A Ge-for-Al substitution in In2AlN3 (#186) (substitution level 1/8) was studied in HSE06 (remark: doubtful: it includes the strain energy of another functional's geometry), where its substitutional energy equals 3.32 eV. Within LDA, a Zn-for-Ga substitution (site 1 of 2) in Ga3AlSb4 (#115) (substitution level 1/12) (remark: doubtful: it includes the strain energy of another functional's geometry) is found to have a substitutional energy of 0.60 eV. Within r²SCAN, a Ge-for-Sb substitution (next to 4 Ga) in Ga3AlPSb3 (#38) (substitution level 1/12) is found to have a substitutional energy of 0.60 eV. B substituting for Ge (site 2 of 2) in SnGe3O8 (C2) (1 in 6) was studied in PBEsol, where its substitutional energy equals 0.41 eV. A Na-for-Ag substitution in AgGeTaO5 (#15) (substitution level 1/4) was studied in r²SCAN, where its substitutional energy equals -3.48 eV. A Cd-for-Pd substitution (site 1 of 3) in Pd2Au3Cu (#12) (substitution level 1/12) was studied in MACE-MPA-0 (machine-learned potential), where its substitutional energy equals -0.56 eV. A Bi-for-Se substitution in Te2Se (#160) (substitution level 1/16) was studied in rVV10, where its substitutional energy equals 0.56 eV. Within BEEF-vdW, a Ge-for-Ga substitution in Ni2AuGa (#123) (substitution level 1/8) (remark: doubtful: it includes the strain energy of another functional's geometry) is found to have a substitutional energy of 0.43 eV. A Pb-for-Sb substitution in CaPt7Sb2P2 (#139) (substitution level 1/4) was studied in PET-OMat-S (machine-learned potential), where its substitutional energy equals 0.47 eV. A Ta-for-W substitution in monoclinic tungsten diphosphide (substitution level 1/12) was studied in PET-OMAD-S (machine-learned potential), where its substitutional energy equals -0.85 eV. Within OFR2, an In-for-Al substitution (5-fold site) in YAg2Al2 (#67) (substitution level 1/12) (remark: doubtful: it includes the strain energy of another functional's geometry) is found to have a substitutional energy of 0.30 eV. Within HSE06, a Cu-for-Zn substitution (site 6 of 8) in Zn8S3Te5 (#6) (substitution level 1/16) is found to have a substitutional energy of 1.32 eV.